{"compound": "diamond cubic silicon", "space_group": "Fd-3m", "system": "vanadium interstitial paired with substitutional Au, charge 0, spin 1, about C3v symmetry, nucleus: Si with 3 Si at 2.34 to 2.41 Å, 1 Au at 2.44 Å and 1 V at 2.74 Å, 2.74 Å from the atom with the most spin, mean of 3 alike", "method": "PBEsol on HSE06 geometries", "net spin on the atom (in its Voronoi cell) [electrons]": 0.007}
{"compound": "4H-SiC", "space_group": "P63mc", "system": "Ga on Si's site next to S on C's site, 4H polytype, charge 0, spin 1/2, on the hexagonal site of C and the hexagonal site of Si, about C1 symmetry, nucleus: C with 4 Si at 1.84 to 1.89 Å, 1.84 Å from the atom with the most spin", "method": "HSE", "remark": "may not be the lowest state of this charge; the cell is far too small for this state; sensitive to the k-mesh", "net spin on the atom (in its Voronoi cell) [electrons]": 0.015, "net s spin on the atom (in its PAW sphere) [electrons]": 0.005, "net p spin on the atom (in its PAW sphere) [electrons]": -0.005}
{"compound": "m-hafnium oxide", "system": "Y-Ta pair (Y_Hf–Ta_Hf), charge +1, spin 1/2, about C1 symmetry, nucleus: Hf with 7 O at 2.03 to 2.29 Å, 2.14 Å from the atom with the most spin", "method": "r2SCAN on HSE06 geometries", "net spin on the atom (in its Voronoi cell) [electrons]": -0.014}
{"compound": "HfZrO4", "space_group": "Pc", "system": "Ta on Hf's site next to Y on Zr's site, polar orthorhombic phase, Hf and Zr in alternate (001) planes, charge -1, spin 1/2, about C1 symmetry, nucleus: Ta with 7 O at 1.95 to 2.29 Å, part of the defect and with the most spin", "method": "HSE", "net spin on the atom (in its Voronoi cell) [electrons]": 0.691, "net s spin on the atom (in its PAW sphere) [electrons]": 0.086, "net p spin on the atom (in its PAW sphere) [electrons]": 0.001, "net d spin on the atom (in its PAW sphere) [electrons]": 0.685, "net f spin on the atom (in its PAW sphere) [electrons]": 0.001}